DFT results

Task: estimate the hybrid DFT (HSE06) result for a pair made of H in an interstitial position and substitutional N on the O site in monoclinic O2Zr [P21/c] (charge -1, spin 1/2, on the O site with 3 Zr at a mean 2.09 Å, about C1 symmetry, nucleus: Zr with 7 O at 2.03 to 2.30 Å, 3.97 Å from the atom with the most spin) (remark: hardly checked against measurements for such a metal; this charge is never the stable one; the orbital term is left out, and may be large; the isotropic part lacks core polarization).
Answer: axial ⁹¹Zr hyperfine coupling b (A∥ = a + 2b) 0.90 MHz

Task: estimate the hybrid DFT (HSE06) result for interstitial O next to interstitial O in HfZrO4 [Pc] (polar orthorhombic phase, Hf and Zr in alternate (001) planes, charge +1, spin 1/2, about C1 symmetry, nucleus: Zr with 7 O at 2.04 to 2.25 Å, 2.18 Å from the atom with the most spin) (remark: this charge is never the stable one; the isotropic part lacks core polarization).
Answer: axial ⁹¹Zr hyperfine coupling b (A∥ = a + 2b) -0.71 MHz

Q: What does PBEsol on HSE06 geometries give for substitutional N on the O site in zircon (O4SiZr) (charge 0, spin 1/2, about Cs symmetry, nucleus: Zr with 7 O at 2.12 to 2.30 Å and 1 N at 2.19 Å, 2.19 Å from the atom with the most spin) (remark: the isotropic part lacks core polarization)?
A: The axial ⁹¹Zr hyperfine coupling b (A∥ = a + 2b) is -0.88 MHz.

Task: estimate the r2SCAN on HSE06 geometries result for substitutional Zr on the Al site in α-Al2O3 [R-3c] (charge -1, spin 1, about C3 symmetry, nucleus: Zr with 6 O at 2.12 to 2.23 Å, part of the defect and with the most spin) (remark: hardly checked against measurements for such a metal; the orbital term is left out, and may be large; the isotropic part lacks core polarization; in a test radical the isotropic part was over 25% off the all-electron value).
Answer: axial ⁹¹Zr hyperfine coupling b (A∥ = a + 2b) 7.75 MHz